{"formula": "Bi2Ta6O19", "sg": "P63/mcm", "xc": "r²SCAN", "theoretical energy gap including spin-orbit interaction [eV]": 0.00}
{"formula": "SrCuCoF6", "sg": "C2", "xc": "r²SCAN+U", "Cu quadrupolar coupling magnitude [MHz]": 125, "highest Cu NQR frequency [MHz]": 62.6, "Vzz(Co) [×10²¹ V/m²]": 8.76, "ηQ(Co)": 0.81, "Co quadrupolar coupling magnitude [MHz]": 89.0, "highest Co NQR frequency [MHz]": 17.7}
{"formula": "Ag5SbS4", "sg": "Cmc21", "xc": "r²SCAN", "electron density-of-states effective mass [m_0]": 0.27, "conduction band effective density of states Nc at 300 K [cm^-3]": 3.5e+18, "gap to the next-higher conduction band [eV]": 0.12, "mh* [m_0]": 1.3, "hole density-of-states effective mass [m_0]": 2.6, "effective density of states in the valence band at 300 K [cm^-3]": 1e+20}
{"formula": "Ge5F12", "sg": "P21/c", "xc": "r²SCAN+rVV10", "electron effective mass along the b axis [m_0]": 1.4, "conduction-band effective mass normal to the (001) plane [m_0]": 1.5, "effective mass of electrons along the crystallographic a axis [m_0]": 4.5}